formula	symmetry	functional	remark	result
LaClAt2	R3m, No. 160	r2SCAN+rVV10	-	hole mass (harmonic mean over directions) 0.518 m_e
Mn4IrRhSi2	P-4m2, No. 115	PBEsol	-	magnetic moment 0.7 μB/atom
RbNaRhF6	P312, No. 149	r2SCAN	without LO-TO splitting	highest zone-center phonon 580 cm-1
ScPd2Co	P4/mmm, No. 123	SCAN+rVV10	-	density of states within about 0.2 eV of the Fermi level 0.250 states/eV per atom; mean Fermi velocity 5.804 10⁵ m/s; spin polarisation near the Fermi level -47.06 %; largest spin moment on one atom 1.808 μB